DFT results

| compound | system | theory | remark | result |
|---|---|---|---|---|
| MoF4* dissociation to MoF3* + F* over Si-precovered, Si-terminated Mo3Si(110) (17.7 adatoms/nm²) | slab area 1.35 × 10⁻¹⁴ cm² per cell | optB88-vdW//rev-vdW-DF2 | the same calculation in rev-vdW-DF2 missed its lab check on clean surfaces' barriers; the surface itself rearranges; the search may have missed a lower arrangement of the layer; no saddle, as the path falls straight to the products; the top lies below the separated reactants or products | energy barrier of the proposed pathway from the adsorbed reactant -0.18 eV |
| reaction TaCp(NH)* → Ta(Cp)* + NH* on N-terminated ε-TaN(10-11) | - | rev-vdW-DF2 | this method missed its lab check; no saddle was found on the path | energy barrier of the proposed pathway from the adsorbed reactant 0.51 eV |
| reaction Co(CO)4* → Co(CO)3* + CO* on Si-terminated CoSi2(111) whose surface already holds 3.6 CO per nm² | slab area 1.12 × 10⁻¹⁴ cm² per cell | r2SCAN+rVV10//rev-vdW-DF2 | the same calculation in rev-vdW-DF2 missed its lab check on clean surfaces' barriers; the barrier may be far too high, as the top wasn't joined to the reactant; no saddle, as the path falls straight to the products | energy barrier of the proposed pathway from the adsorbed reactant 0.57 eV; peak energy of the proposed reaction pathway with respect to the gaseous reactant -1.32 eV |
| reaction TiBr4* → TiBr3* + Br* on Al-terminated γ-TiAl(110) precovered with 3.7 CH3CH(CH2)CH3 per nm² | slab area 1.37 × 10⁻¹⁴ cm² per cell | optB88-vdW//rev-vdW-DF2 | the same calculation in rev-vdW-DF2 missed its lab check on clean surfaces' barriers; the surface itself rearranges; the program warned about an electronic state; an adsorbed state may be short-lived; the layer rearranges into a higher form than its reference, and a lower one may exist; may include a further rebuilding of the surface; getting through the layer probably has a higher barrier; no saddle, as the path falls straight to the products | energy barrier of the proposed pathway from the adsorbed reactant 0.04 eV |
| Cl transfer from adsorbed SiCl3N(CH3)2 to the Mo/Si-terminated tetragonal MoSi2(110) surface to give SiCl2N(CH3)2* and Cl* | - | optB88-vdW//rev-vdW-DF2 | the same calculation in rev-vdW-DF2 missed its lab check; no saddle was found on the path | energy barrier of the proposed pathway from the adsorbed reactant 0.00 eV; peak energy of the proposed reaction pathway with respect to the gaseous reactant -1.74 eV |
| the reaction RhF6* → RhF5* + F* on Si-terminated MnP-type RhSi(011) (axes b < a < c) precovered with 12.6 Si per nm² | 1.58 nm² cell | r2SCAN+rVV10//rev-vdW-DF2 | the same calculation in rev-vdW-DF2 missed its lab check on clean surfaces' barriers; the surface itself rearranges; the layer rearranges into a higher form than its reference, and a lower one may exist; an adsorbed state may be short-lived; it may split as it lands; the search may have missed a lower arrangement of the layer; no saddle was found on the path; further bonds break past the saddle | energy barrier of the proposed pathway from the adsorbed reactant 0.00 eV |
| reaction Al(CH3CH(CH2)CH3)(Cp)* → Al(CH3CH(CH2)CH3)* + (Cp)* on Al-terminated Ni2Al3(10-11) | - | r2SCAN+rVV10//rev-vdW-DF2 | the same calculation in rev-vdW-DF2 missed its lab check; no saddle, as the path falls straight to the products | energy barrier of the proposed pathway from the adsorbed reactant 0.28 eV |
| loss of one Br atom from adsorbed SiHBr2 to the surface, forming SiHBr* and Br*, on Si-terminated WSi2(112) in the tetragonal phase | - | rev-vdW-DF2 | this method missed its lab check; no saddle, as the path falls straight to the products | energy barrier of the proposed pathway from the adsorbed reactant 0.09 eV |